DFT results

DFT-r2SCAN gives Zr4NiSn in P4/mcc a lattice constant a of 6.701 Å and a lattice constant c of 5.577 Å. DFT-r2SCAN gives a substitutional lithium impurity at the zinc site in Ir3CuZn4 intermetallic in I4/mmm (doped with 25% lithium) a lattice constant a of 4.184 Å, a lattice constant c of 11.88 Å, a mean distance from the doped site to its 8 nearest neighbours of 2.554 Å and a change in volume per atom of -2.352 %. DFT-r2SCAN predicts that the indium gallium phosphide In2Ga5P7 in Cm has a lattice constant a of 13.08 Å, a lattice constant b of 3.938 Å and a lattice constant c of 11.86 Å. DFT-r2SCAN gives a substitutional hafnium impurity at the lanthanum site (14-fold site) in lanthanum rhodium telluride La6RhTe2 in P31m (substitution level 1/18) a lattice constant a of 8.796 Å, a lattice constant c of 4.090 Å, a mean distance from the doped site to its 2 nearest neighbours of 2.609 Å and a change in volume per atom of -1.353 %. DFT-HSE06 predicts that Bi2MnNiO6 in P21/c has a lattice constant a of 5.324 Å, a lattice constant b of 5.643 Å and a lattice constant c of 9.327 Å. r2SCAN+D3(BJ) gives a substitutional arsenic impurity at the sulfur site (site 6 of 8) in Hf5S8Se2 in P3m1 (substitution level 1/24) a lattice constant a of 3.655 Å, a lattice constant c of 29.61 Å, a mean distance from the doped site to its 3 nearest neighbours of 2.631 Å and a change in volume per atom of -0.318 %. DFT-r2SCAN gives a substitutional antimony impurity at the germanium site (12-fold site) in vanadium germanide V10Ge7 in P-31m (substitution level 1/14) a lattice constant a of 7.402 Å, a lattice constant c of 5.036 Å, a mean distance from the doped site to its 12 nearest neighbours of 2.781 Å and a change in volume per atom of 1.547 %. DFT-PBEsol predicts that a substitutional iron impurity at the copper site in NbIr2Cu intermetallic in I4/mmm (doped with 20% iron) has a lattice constant a of 3.920 Å, a lattice constant c of 7.407 Å, a mean distance from the doped site to its 12 nearest neighbours of 2.709 Å and a change in volume per atom of -0.077 %.